DFT results

Calculations on NbAgIrCu (Pmmm) with PET-MAD-S 1.6 (machine-learned potential) yield a G_VRH of 32.54 GPa, an aggregate Young's modulus Y (VRH) of 91.53 GPa, a highest phonon frequency at q = 0 for the cell used in the calculation of 201.6 cm-1, a VRH Poisson's ratio of 0.406, a speed of sound (longitudinal, polycrystalline) of 4.100 km/s and a transverse elastic wave velocity in the polycrystal of 1.628 km/s.

With EAM (force field), we obtain for ZrTaCo (Fmmm) a G_VRH of 52.65 GPa, an aggregate Young's modulus Y (VRH) of 142.0 GPa, a VRH Poisson's ratio of 0.349, a speed of sound (longitudinal, polycrystalline) of 4.573 km/s, a transverse elastic wave velocity in the polycrystal of 2.204 km/s and a Debye characteristic temperature from elastic data of 287.4 K.

Calculations on CuGeAsTe (R3m) with PET-OMat-S (machine-learned potential) yield a G_VRH of 16.76 GPa, an aggregate Young's modulus Y (VRH) of 45.68 GPa, a second-order elastic constant C11 of 78.55 GPa, a second-order elastic constant C12 of 53.17 GPa, a second-order elastic constant C13 of 36.30 GPa and a second-order elastic constant C33 of 92.15 GPa.

Calculations on TiNb4In (Amm2) with PET-OMat-S (machine-learned potential) yield a G_VRH of 32.37 GPa, an aggregate Young's modulus Y (VRH) of 90.22 GPa, a highest phonon frequency at q = 0 for the cell used in the calculation of 226.7 cm-1, a VRH Poisson's ratio of 0.394, a speed of sound (longitudinal, polycrystalline) of 4.829 km/s and a transverse elastic wave velocity in the polycrystal of 2.022 km/s.

Calculations on IrCd2Sn2 (Aea2) (1 + 1 superlattice) with PET-OMat-S (machine-learned potential) yield a G_VRH of 8.79 GPa, an aggregate Young's modulus Y (VRH) of 25.19 GPa, a highest phonon frequency at q = 0 for the cell used in the calculation of 165.6 cm-1, a VRH Poisson's ratio of 0.432, a speed of sound (longitudinal, polycrystalline) of 2.864 km/s and a transverse elastic wave velocity in the polycrystal of 0.988 km/s.

Calculations on Fe4PtNi (P6/mmm) with PET-OMat-S (machine-learned potential) yield a G_VRH of 89.29 GPa, an aggregate Young's modulus Y (VRH) of 245.8 GPa, a second-order elastic constant C11 of 500.1 GPa, a second-order elastic constant C12 of 251.3 GPa, a second-order elastic constant C13 of 232.3 GPa and a second-order elastic constant C33 of 561.1 GPa.

Calculations on Fe6ScAlN (P4/mmm) ((2+2) SL) with MACE-MPA-0 (machine-learned potential) yield a G_VRH of 48.87 GPa, an aggregate Young's modulus Y (VRH) of 132.8 GPa, a second-order elastic constant C11 of 255.5 GPa, a second-order elastic constant C12 of 84.93 GPa, a second-order elastic constant C13 of 146.1 GPa and a second-order elastic constant C33 of 160.3 GPa.

Calculations on Ag2AlInSe4 (P21) (2 + 2 superlattice) with PET-OMat-S (machine-learned potential) yield a G_VRH of 13.12 GPa, an aggregate Young's modulus Y (VRH) of 35.54 GPa, a VRH Poisson's ratio of 0.355, a speed of sound (longitudinal, polycrystalline) of 3.385 km/s, a transverse elastic wave velocity in the polycrystal of 1.607 km/s and a Debye characteristic temperature from elastic data of 178.3 K.